formula; symmetry; system; theory; remark; top optical phonon [cm-1]
trigonal Mg5ZnS2Te4; P3m1; +2.4% biaxial strain in (0001), no Poisson relaxation; r²SCAN; without LO-TO splitting; 360
monoclinic Li2TeIBr5; Cm; ε_[100] = +2%, uniaxial; rVV10; without LO-TO splitting; 262
tetragonal Zr3TaV4Ge4; I4mm; -; GGA-PBEsol; without LO-TO splitting; 319
cubic VIrSb; F-43m; external pressure of 2.5 GPa; GGA-PBEsol; without LO-TO splitting; 219
monoclinic Na2LaInTe4; P2/m; -; r²SCAN; without LO-TO splitting; 165
hexagonal SnSTe; P6_3mc; -; rev-vdW-DF2; without LO-TO splitting; 250
orthorhombic V4NiPd; Cmmm; -1.5% (001) biaxial strain; GGA-PBEsol; without LO-TO splitting; 317
tetragonal Ba2TaSnO6; P4/mmm; -; MACE-MPA-0 (machine-learned potential); without LO-TO splitting; 554
tetragonal Ca4GeAs; P4/mmm; -; PET-OMat-S (machine-learned potential); without LO-TO splitting; 201
rhombohedral Ga4AlAs3Sb2; R3m; +1.2% (10-10) biaxial strain; GGA-PBEsol; without LO-TO splitting; 348
orthorhombic PdNi3Si4; Amm2; -; GGA-PBEsol; without LO-TO splitting; 431
hexagonal MoNiAs; P-62m; -; MACE-MPA-0 (machine-learned potential); without LO-TO splitting; 264